{"formula": "C substituting for Si at the Σ5 (210)[001] symmetric tilt grain boundary in fluorite NiSi2", "case": "X_Si substitutional at the GB, distance to GB plane 1.1 Å, one X atom per 1.30 nm²", "xc": "r²SCAN", "remark": "not checked against measurements; the solute relaxes over 1 Å off that site", "segregation energy from a substitutional site in bulk NiSi2 (negative if bound) [eV]": -1.42}
{"formula": "Si substituting for Ni at the metastable form of the coincidence interface of Si-terminated NiSi2(111) with N-terminated TiN(111)", "case": "substituting on the most compressed Ni site, one antisite atom per 0.88 nm², matched at 7:12 surface cells, rotated by 10.9°, TiN strained by -2.8% and -2.8%", "xc": "r²SCAN", "remark": "not checked against measurements; an idealized interface, with no sites tried inside the TiN; the clean interface may be only metastable; the antisite atom relaxes over 1 Å off that site", "segregation energy from a substitutional site in bulk NiSi2 (negative if bound) [eV]": -0.44}